Simulation summary

rhombohedral F₆NaRu in R3̄, rhombohedral
functional: DFT (r2SCAN)
electron mass m* in the basal (ab) plane: 44 m_0

triclinic C₁₃H₂₁BrN₂O in P1̄, triclinic
functional: r²SCAN+rVV10
electron m* at 13° relative to [11̄0]: 3.7 m_0
electron m* at 14° relative to [011]: 8.4 m_0
electron m* at 19° relative to [111̄]: 28 m_0

trigonal ordered Cs₀.₅K₀.₅TlTe in P3̄m1, trigonal
functional: r²SCAN+rVV10
electron mass m* in the basal (ab) plane: 0.36 m_0
conduction-band effective mass along c: 1.0 m_0

orthorhombic La₄O₄SSe₂ in Amm2, orthorhombic
functional: DFT (r2SCAN)
electron mass parallel to the a-axis: 0.14 m_0
electron effective mass along the b axis: 1.9 m_0
conduction-band effective mass along c: 3.2 m_0